At the r²SCAN+rVV10 level, L10 FeNi (P4/mmm) shows an average DOS within approximately ±0.4 eV of the Fermi level of 0.610 states/eV per atom, a spin polarization near the Fermi level of -56.25 % and a highest spin moment of any atom of 2.935 Bohr magnetons. As measured, Fe0.5Ni0.5 (alloy, Fm-3m) has an ordered moment of 2.6 μB (for Fe, neutron diffraction and magnetometry).
At the DFT-r2SCAN level, substitutional Ta on the Re site (site 1 of 2) in MoO₁₂Re₃ (Pmmm) (1 of 6 replaced) shows an average DOS within approximately ±0.4 eV of the Fermi level of 0.164 states/eV per atom.
At the DFT-r2SCAN level, substitutional Mn on the Fe site (next to 4 B, 5 Co and 6 Fe) in B₄Co₃Fe₅ (Amm2) (1 of 15 replaced) shows an average DOS within approximately ±0.4 eV of the Fermi level of 0.560 states/eV per atom, a spin polarization near the Fermi level of -52.13 %, a net spin magnetic moment per cell of 47.53 Bohr magnetons and a highest spin moment of any atom of 2.743 Bohr magnetons.
At the vdW-DF3-opt2 level, Hf3Zr14WP18 (C2) shows an average DOS within approximately ±0.4 eV of the Fermi level of 0.525 states/eV per atom.
At the HSE12s level, substitutional Ga on the Zn site (site 2 of 3) in Al₃InSr₂Zn₄ (C222) (1 of 12 replaced) shows an average DOS within approximately ±0.4 eV of the Fermi level of 0.316 states/eV per atom.
According to DFT-HSE06, a neutral interstitial H atom in In₂La₂OSc₂ (I4/mmm) (supercell of 35 atoms) has an average DOS within approximately ±0.4 eV of the Fermi level of 0.295 states/eV per atom.
At the HISS level, InMgScZn (F4̄3m) shows an average DOS within approximately ±0.4 eV of the Fermi level of 0.320 states/eV per atom.
According to DFT-PBEsol, a neutral La antisite on the Ag site (4-fold site) in Ag₃InLa₂Zn₄ (P4̄m2) (supercell of 30 atoms) has an average DOS within approximately ±0.4 eV of the Fermi level of 0.661 states/eV per atom.
According to DFT-HSE06, a neutral vacancy on the Cu sublattice in Al₂CuPt₂ (P4/mbm) (supercell of 30 atoms) has an average DOS within approximately ±0.4 eV of the Fermi level of 0.187 states/eV per atom.
According to MS1, substitutional Al on the Ti site in δ′-NTi₂ (12.5% Al substitution) has an average DOS within approximately ±0.4 eV of the Fermi level of 0.454 states/eV per atom.
At the DFT-HSE06 level, substitutional Sn on the In site (site 1 of 2) in FeIn₂Rh₄Zn (P4/mmm) (25% Sn substitution) shows an average DOS within approximately ±0.4 eV of the Fermi level of 0.226 states/eV per atom, a spin polarization near the Fermi level of -9.38 %, a net spin magnetic moment per cell of 9.404 Bohr magnetons and a highest spin moment of any atom of 3.721 Bohr magnetons.
At the DFT-PBEsol level, substitutional Mn on the Cr site (site 3 of 4) in Cr₃Se₅Tl (P1̄) (1 of 12 replaced) shows an average DOS within approximately ±0.4 eV of the Fermi level of 0.305 states/eV per atom, a spin polarization near the Fermi level of 59.00 %, a net spin magnetic moment per cell of 36.94 Bohr magnetons and a highest spin moment of any atom of 3.655 Bohr magnetons.
At the DFT-HSE06 level, CoMg₂RhSb₂ (C2/c) shows an average DOS within approximately ±0.4 eV of the Fermi level of 0.275 states/eV per atom, a spin polarization near the Fermi level of -6.56 % and a highest spin moment of any atom of 1.810 Bohr magnetons.
According to vdW-DF-cx, RuZr₅ (P4/mmm) has an average DOS within approximately ±0.4 eV of the Fermi level of 1.157 states/eV per atom.
At the DFT (LDA) level, CoNiSi (Pnma) shows an average DOS within approximately ±0.4 eV of the Fermi level of 0.787 states/eV per atom.
At the DFT-PBEsol level, a neutral Ni antisite on the Fe site (site 1 of 2) in Fe₃Ni₁₂Pt (Pmmm) (supercell of 32 atoms) shows an average DOS within approximately ±0.4 eV of the Fermi level of 1.093 states/eV per atom, a spin polarization near the Fermi level of -53.74 %, a net spin magnetic moment per cell of 30.36 Bohr magnetons and a highest spin moment of any atom of 2.868 Bohr magnetons.
According to DFT-r2SCAN, a neutral Ag-on-La antisite in MgLaAgSi2 (I-4m2) (25-atom cell) has an average DOS within approximately ±0.4 eV of the Fermi level of 0.289 states/eV per atom.
At the r²SCAN+rVV10 level, FeGa₃Sc₄ (P4/mmm) shows an average DOS within approximately ±0.4 eV of the Fermi level of 0.365 states/eV per atom.
According to DFT-PBEsol, substitutional Al on the Zn site (next to 6 Ag and 2 Au) in Ag₅AuZn₆ (Cmmm) (1 of 18 replaced) has an average DOS within approximately ±0.4 eV of the Fermi level of 0.238 states/eV per atom.
According to HSE12, a neutral Nb antisite on the W site (next to 4 V and 4 W) in NbVW₂ (F4̄3m) (supercell of 32 atoms) has an average DOS within approximately ±0.4 eV of the Fermi level of 0.741 states/eV per atom.
At the r²SCAN+SOC level, a neutral N vacancy in LaZnAsN (P63mc) (32-atom cell) shows an average DOS within approximately ±0.4 eV of the Fermi level of 0.585 states/eV per atom.
At the SOGGA level, a neutral Ag vacancy (site 3 of 3) in Ag5Zn2Ga4 (P-1) (33-atom cell) shows an average DOS within approximately ±0.4 eV of the Fermi level of 0.284 states/eV per atom.
According to r²SCAN+rVV10, substitutional vanadium on the Nb site in Nb₂Ni₇ (C2/m) (25% V substitution) has an average DOS within approximately ±0.4 eV of the Fermi level of 0.909 states/eV per atom.
At the TPSS level, Hf₅Si₄ (P3̄1m) shows an average DOS within approximately ±0.4 eV of the Fermi level of 0.448 states/eV per atom.